First-principles data

YGeTe₃ (R-3, no. 148)
functional: DFT-HSE06
calculated minimum vertical gap between the valence and conduction bands: 1.76 eV
calculated Eg (with SOC): 1.19 eV

Ba2Ge3Si (R32)
functional: r2SCAN+rVV10
modulus of elasticity in shear: 32 GPa
Young's modulus (Y): 79 GPa

Zr₂CSb₂ (0001) surface (P-3m1, no. 164)
functional: DFT-r2SCAN
adsorption energy E_ads of F at the r2SCAN level: 0.26 eV

Mg₂NiRhAs₂ (111) surface (P-4m2, no. 115), non-spin-polarized
functional: DFT-r2SCAN
remark: perhaps lowered by a distortion
specific surface energy: 0.69 J m-2

Li₂OsSi (I4/mmm, no. 139)
functional: DFT-r2SCAN
calculated VBM–CBM gap: 0.00 eV

BaLu₂Se₄ (Pnma, no. 62)
functional: DFT-HSE06
calculated minimum vertical gap between the valence and conduction bands: 2.14 eV
calculated Eg (with SOC): 2.02 eV

Mo₅As₄ (I4/m, no. 87)
functional: DFT-r2SCAN
formation energy: -0.32 eV per atom

Cs₄GeSiAs₄ (I222, no. 23)
functional: DFT-HSE06
calculated VBM–CBM gap: 1.56 eV